Simulation summary

According to HSEsol, the (110) surface of Sr2Pd2Zn3 [C2/m] (11.4 Å film) has a calculated E$_g$ of 0.00 eV.

At the DFT-PBEsol level, the (101) surface of Zr$_2$N$_2$O [I4/mmm, #139] (11.3-Å-thick slab) shows a CBM depth below vacuum of 3.00 eV.

According to DFT-r2SCAN, a neutral B interstitial in ZrWMoN2 [Cc] (30-atom cell) has a maximum host-atom displacement of 0.120 angstrom.

According to PBEsol+DMFT, Ta$_2$FeBa$_3$O$_9$ [P$\bar{3}$m1, #164] has a calculated E$_g$ of 1.28 eV.

According to DFT-HSE06, the (11$\bar{2}$0) surface of ZnPtBa [P6$_3$/mmc, #194] (6.6-Å-thick slab) has an electronic density of states near the Fermi level (within about 0.2 eV) of 0.392 states/eV per atom.

At the vdW-DF2 level, the (10$\bar{1}$0) surface of ZnCuY [P$\bar{6}$2m, #189] (12.2-Å-thick slab) shows a vacuum work function of 3.61 eV.

At the DFT-HSE06 level, cobalt on the palladium site (next to 7 Ge and 1 Pd) in Pd$_3$Ge$_4$ [R$\bar{3}$m, #166] (site fraction 1/12) shows an electronic density of states near the Fermi level (within about 0.4 eV) of 0.297 states/eV per atom.

According to DFT-PBEsol, the (001) surface of trirutile-type Ta$_2$NiO$_6$ (4.5-Å-thick slab) has a maximum local spin moment of 1.374 μ_B.

According to DFT-PBEsol, zinc on the indium site (next to 2 S and 2 Se) in In$_5$AgS$_4$Se$_4$ [P$\bar{4}$2m, #111] (site fraction 1/10) has a substitution energy E$_{sub}$ of 0.27 eV.

According to DFT-r2SCAN, a neutral Pd vacancy in Yb2Pd2In [P4/mbm] (40-atom cell) has a mean outward NN displacement Δr around the defect of 0.002 angstrom and a maximum host-atom displacement of 0.059 angstrom.

According to DFT-r2SCAN, TaMg$_2$N$_3$ [Cmc2$_1$, #36] has a mean atomic volume of 13.2 Å³/atom.

At the DD-r2SCANH level, PdK$_2$F$_3$Cl [Amm2, #38] (remark: doubtful) shows a calculated widest gap in the density of states around E$_F$ of 5.941 eV.

According to DFT-r2SCAN, the (110) surface of ordered CdS$_{0.5}$Se$_{0.5}$ [I4$_1$/amd, #141] (3.9-Å-thick slab) has a CBM depth below vacuum of 4.17 eV.

At the DFT-HSE06 level, RuTi$_4$ [P$\bar{1}$, #2] shows a calculated E$_g$ of 0.00 eV.

At the r2SCAN+D3(BJ)-ATM level, Ti$_4$HfC$_2$N$_3$ [I4mm, #107] shows an electronic density of states near the Fermi level (within about 0.2 eV) of 0.332 states/eV per atom.

At the HISS level, the (100) surface of VIr5 [Cmmm] (7.6 Å film) shows a calculated E$_g$ of 0.00 eV.

According to vdW-DF-cx, Sb substituting for Bi in SrBiNO5 [P1] (1 in 4) has a calculated widest gap in the density of states around E$_F$ of 2.062 eV and a calculated occupied-unoccupied gap of 2.062 eV.

According to SevenNet-0+D3(BJ) (machine-learned potential), tin on the bismuth site (site 1 of 3) in Bi$_3$SbSe$_3$Te$_3$ [Cm, #8] (site fraction 1/12) has a substitution energy E$_{sub}$ of -0.10 eV.

According to HSE03, TiSi$_2$ [C2/c, #15] has an electronic density of states near the Fermi level (within about 0.4 eV) of 0.232 states/eV per atom.

At the HISS level, KGaH2 [Cmcm] shows a calculated E$_g$ of 2.05 eV.

According to r2SCAN+D3(BJ), Bi$_3$SbS$_2$Se$_2$Te$_2$ [Cm, #8] has a formation enthalpy of -0.37 eV/atom.

At the r2SCAN+SOC level, a neutral vacancy on the gold sublattice in SnInAuZr [Pmmm, #47] (32-site supercell, all Δμ = 0 relative to the elemental phases) (remark: doubtful: it includes the strain energy of another functional's geometry) shows an E$_{form}$ of 0.85 eV.

At the DFT-HSE06 level, Sn$_3$CuAu [P$\bar{1}$, #2] shows an electronic density of states near the Fermi level (within about 0.2 eV) of 0.361 states/eV per atom.

According to DFT-r2SCAN, the (11$\bar{2}$0) surface of Cu$_2$NiRu [R3m, #160] (6.4-Å-thick slab) (remark: doubtful: the cells may be in different spin or electronic states, so their differences needn't come from the stated change) has a magnetic moment per atom of 0.46 μB per atom.